According to r2SCAN meta-GGA, La2PtAs2 (space group P63/mmc) has an enthalpy of formation of -1.61 eV/atom.
At the PBEsol+DMFT at 600 K with a fixed double counting level, Fe4GeSi (space group P3m1) (double counting: fixed, bands: pbesol, kelvin: 600) shows a smaller of the magnetic-ion shares of the valence and conduction band edge states in DMFT, taken as 0 when no gap exists or a wide band sets it of 0.00 %.
At the r2SCAN meta-GGA level, Ti3Nb2Mn5 (space group R3m, rhombohedral) shows a net spin moment of 0.00 μB/atom.
At the r2SCANh level, Ba2SnTcO6 (space group P4/mmm, tetragonal) shows a net spin moment of 0.00 μB/atom.
According to r2SCAN+U, Ni2IrO5 (space group P-1) has an enthalpy of formation of -1.00 eV/atom.
According to r2SCAN meta-GGA, ScTa3N6 (space group Ia-3, cubic) has an enthalpy of formation of -1.46 eV/atom.
According to r2SCAN meta-GGA, Sr2FeAuS4 (space group Pccm) has a maximum on-site magnetic moment of 3.43 Bohr magnetons, a μ_0M_s of 0.00 T, a magnitude of the spin polarization at the Fermi level of 0.00 % and an energy advantage of parallel spin alignment over the best alternative arrangement of -256 meV per magnetic atom.
Experimentally, TeO2 (P41212) has a cohesive energy of 3.57 eV per atom (heats of formation). According to diffusion Monte Carlo on cohesion (with LDA's fixed nodes), tellurium dioxide (TeO2) (space group Pbcn, orthorhombic) has a DMC atomization energy per atom of 3.45 eV/atom.